protolytic elimination of HBr from MoO2Br2 + PH3 to form MoO2(PH2)Br in the gas phase by PBE0-D3(BJ)//ωB97X-D3(BJ) (remark: the same calculation in ωB97M-V missed its lab check on transition metals' reaction enthalpies) -> molar reaction enthalpy Δ_rH at T = 298 K 79.7 kJ mol⁻¹
gas-phase protolysis WH2Cp2 + HBr → WHCp2Br + H2 by PW6B95-D3(BJ)//ωB97X-D3(BJ) (remark: the same calculation in ωB97M-V missed its lab check on transition metals' reaction enthalpies) -> molar reaction enthalpy Δ_rH at T = 298 K -74.6 kJ mol⁻¹
the gas-phase ligand exchange AlH(C2H5)2 + BH3 → AlH2(C2H5) + BH2CH2CH3 by r²SCAN-D4//ωB97X-D3(BJ) (remark: not checked against measurements) -> molar reaction enthalpy Δ_rH at T = 298 K -22.8 kJ mol⁻¹
the gas-phase ligand exchange Nb(C2H5)F4 + Zn(C2H5)2 → Nb(C2H5)2F3 + Zn(C2H5)F by CCSD(T)//ωB97X-D3(BJ) (remark: not checked against measurements) -> molar reaction enthalpy Δ_rH at T = 298 K 42.4 kJ mol⁻¹
abstraction reaction MoO2Br2 + GeH3 → MoO2Br + GeH3Br in the gas phase by ωB97M-V//ωB97X-D3(BJ) (remark: this method missed its lab check on transition metals' reaction enthalpies) -> molar reaction enthalpy Δ_rH at T = 298 K -12.4 kJ mol⁻¹, Δ_rG(100 °C, 1 bar) -19.7 kJ mol⁻¹, Δ_rG(200 °C, 1 bar) -21.7 kJ mol⁻¹, Δ_rG(300 °C, 1 bar) -23.6 kJ mol⁻¹, Δ_rG(400 °C, 1 bar) -25.5 kJ mol⁻¹
the gas-phase protolysis SiH2I2 + CH3SH → SiH2ISCH3 + HI by r²SCAN-D4//ωB97X-D3(BJ) -> molar reaction enthalpy Δ_rH at T = 298 K 12.4 kJ mol⁻¹